DFT results

clean (-111) surface of monoclinic HfO2, ordered monolayer of the phosphonic acid C6H7O3P (R-PO(OH)2 → RPO3H* + H*, R = phenyl, H* on a surface anion) by r2SCAN+rVV10 on rev-vdW-DF2 geometries (remark: this kind of calculation missed its lab check; at one density or more, a proton has passed between the heads, so the equation gives their average form; at one density or more, protons moved, so the layer isn't quite the equation's product) -> grafting density that minimizes the energy per molecule (candidates 2.29 and 4.58) 2.29 molecules/nm²
Cu(111) (clean surface), ordered monolayer of the phosphonic acid C6H7O3P (R-PO(OH)2 → RPO3H* + ½ H2, R = phenyl) by BEEF-vdW on rev-vdW-DF2 geometries (remark: this kind of calculation missed its lab check) -> SAM packing density with the lowest energy per adsorbate (3.64 vs 4.55 vs 5.21) 3.64 molecules/nm²
bare (0001) surface of α-Al2O3, ordered monolayer of the thiol C6HF5S (R-SH → RS* + H*, R = pentafluorophenyl, H* on a surface anion) by optB88-vdW on rev-vdW-DF2 geometries (remark: this kind of calculation missed its lab check; at one density or more, a surface atom has sunk, which raises the work function, and another form may be as low) -> SAM packing density with the lowest energy per adsorbate (2.04 vs 2.56 vs 3.41) 2.04 molecules/nm²
uncoated Cu2O(111) substrate, ordered monolayer of the phosphonic acid C6H6F9O3P (R-PO(OH)2 → RPO3H* + H*, R = 1H,1H,2H,2H-perfluorohexyl, H* on a surface anion) by rev-vdW-DF2 (remark: this kind of calculation missed its lab check; a non-stoichiometric surface may be more stable; at one density or more, includes a rearrangement of the surface; at one density or more, a proton has passed between the heads, so the equation gives their average form; at one density or more, protons moved, so the layer isn't quite the equation's product) -> SAM packing density with the lowest energy per adsorbate (1.61 vs 2.15 vs 3.23) 2.15 molecules/nm²
clean (001) surface of monoclinic WO3, ordered monolayer of the carboxylic acid C3H6O2 (R-COOH → RCOO* + H*, R = ethyl, H* on a surface anion) by BEEF-vdW on rev-vdW-DF2 geometries (remark: this kind of calculation missed its lab check; at one density or more, protons moved, so the layer isn't quite the equation's product) -> grafting density that minimizes the energy per molecule (candidates 1.84 and 3.69) 1.84 molecules/nm²